α′-Ag3In in Pm-3m, Ge substituting for Ag, 1 in 24 by PBEsol (remark: doubtful) → substitution energy E_sub 0.5 eV
monoclinic MgWO4, substitutional Co impurity at the Mg site (CoMg), site fraction 1/8 by vdW-DF2 (remark: doubtful: it includes the strain energy of another functional's geometry) → substitution energy E_sub 4.7 eV
L12 TiRh3, substitutional Hf impurity at the Ti site (HfTi), site fraction 1/8 by PBEsol → substitution energy E_sub -0.3 eV
α-ThSi2-type LaGe2, substitutional Si impurity at the Ge site (SiGe), site fraction 1/20 by PET-OMat-S (machine-learned potential) → substitution energy E_sub 0.1 eV
PbSnO3 in R-3, substitutional Al impurity at the Sn site (AlSn), site fraction 1/8 by r2SCAN → substitution energy E_sub -1.4 eV
Fe6CoGe in R-3m, substitutional Cr impurity at the Fe site (CrFe) (next to 3 Co, 10 Fe and 1 Ge), site fraction 1/24 by SevenNet-l3i5 (machine-learned potential) → substitution energy E_sub 0.1 eV
chalcopyrite ZnSiP2 in I-42d, Bi substituting for Si, 1 in 8 by r2SCAN → substitution energy E_sub 2.7 eV
Sc4SiTe3 in P2/c, substitutional Se impurity at the Te site (SeTe) (site 1 of 3), site fraction 1/12 by TM (remark: doubtful: it includes the strain energy of another functional's geometry) → substitution energy E_sub -0.9 eV
HfCuGaAl in Pmmm, substitutional In impurity at the Ga site (InGa), site fraction 1/8 by SevenNet-l3i5 (machine-learned potential) → substitution energy E_sub 0.9 eV
SrLaGa2 in P-1, substitutional In impurity at the Ga site (InGa) (8-fold site), site fraction 1/16 by AM05 (remark: doubtful: it includes the strain energy of another functional's geometry) → substitution energy E_sub 0.2 eV
Sr3Sn5 in Cmcm, substitutional In impurity at the Sn site (InSn) (11-fold site), site fraction 1/20 by r2SCAN → substitution energy E_sub 0.1 eV
ordered Ga0.25Al0.75As0.5Sb0.5 in P3m1, substitutional Cd impurity at the Ga site (CdGa), site fraction 1/4 by vdW-DF3-opt2 (remark: doubtful: it includes the strain energy of another functional's geometry) → substitution energy E_sub 0.5 eV
Y3Cu3Sb4 in I-43d, As substituting for Sb, 1 in 16 by HSE06 → substitution energy E_sub -0.1 eV
B8N3P4As in Pmm2, Al substituting for B (site 1 of 6), 1 in 32 by r2SCAN → substitution energy E_sub 0.1 eV
Mg2YPt9 in P4/mmm, substitutional Ca impurity at the Mg site (CaMg), site fraction 1/4 by r2SCAN+SOC (remark: doubtful: it includes the strain energy of another functional's geometry) → substitution energy E_sub 0.1 eV
ordered Cd0.875Zn0.125S0.625Se0.375 in P3m1, substitutional P impurity at the Se site (PSe) (site 1 of 3), site fraction 1/9 by r2SCAN → substitution energy E_sub 2.2 eV
Sc5Co2Au in Fmmm, substitutional Cu impurity at the Au site (CuAu), site fraction 1/4 by PBEsol → substitution energy E_sub 1.6 eV
Bi2Ge3O9 in P63/m, substitutional Fe impurity at the Ge site (FeGe), site fraction 1/6 by PBEsol (remark: doubtful: two programs disagree under PBEsol) → substitution energy E_sub 2.5 eV
Ag2ZnSiTe4 in I-42m, substitutional Ge impurity at the Si site (GeSi), site fraction 1/5 by r2SCAN → substitution energy E_sub 0.1 eV
TeSe2, substitutional P impurity at the Se site (PSe) in a sheet, site fraction 1/24 by HSE06 (remark: doubtful: it includes the strain energy of another functional's geometry) → substitution energy E_sub 1.1 eV
CuInBrI3 in P1, Cd substituting for In, 1 in 5 by LDA (remark: doubtful: it includes the strain energy of another functional's geometry) → substitution energy E_sub 0.8 eV
Cu6Zn3Sn3S8Se4 in Cm, substitutional Cd impurity at the Zn site (CdZn) (site 1 of 3), site fraction 1/6 by PBEsol → substitution energy E_sub 0.4 eV
Zr5Ni4Al in P4/m, substitutional Sc impurity at the Zr site (ScZr) (4-fold site), site fraction 1/15 by PBEsol → substitution energy E_sub -0.1 eV
GaAlNP in Cm, substitutional S impurity at the P site (SP) (site 2 of 3), site fraction 1/9 by PET-MAD-S 1.6 (machine-learned potential) → substitution energy E_sub -1.4 eV
K2N2O5 in P1, substitutional Se impurity at the O site (SeO) (site 2 of 5), site fraction 1/20 by r2SCAN+D4 → substitution energy E_sub 2.3 eV
Ti5Se4 in I4/m, substitutional Gd impurity at the Ti site (GdTi) (12-fold site), site fraction 1/15 by SevenNet-l3i5 (machine-learned potential) → substitution energy E_sub 1.1 eV
Y2IrPd3Ga4 in P-4m2, Ag substituting for Ir, 1 in 4 by HSE06 → substitution energy E_sub 1.3 eV
NaBa4B3N6 in Im-3m, substitutional P impurity at the N site (PN), site fraction 1/12 by HSE06 → substitution energy E_sub 1.3 eV
ZrCuGa in F-43m, substitutional Hf impurity at the Zr site (HfZr), site fraction 1/8 by r2SCAN+SOC (remark: doubtful: it includes the strain energy of another functional's geometry) → substitution energy E_sub 0.3 eV
CaMg3 in P63/mmc, Hf substituting for Ca, 1 in 12 by optB88-vdW (remark: doubtful: it includes the strain energy of another functional's geometry) → substitution energy E_sub 1.1 eV
ordered Mg0.2Cd0.2Hg0.6Te in Cm, substitutional As impurity at the Te site (AsTe) (next to 3 Cd and 1 Hg), site fraction 1/15 by mBEEF (remark: doubtful: it includes the strain energy of another functional's geometry) → substitution energy E_sub 1.3 eV
Sc2In3AlN6 in P2/m, Ge substituting for In (site 1 of 2), 1 in 6 by HSE06 (remark: doubtful: it includes the strain energy of another functional's geometry) → substitution energy E_sub 1.1 eV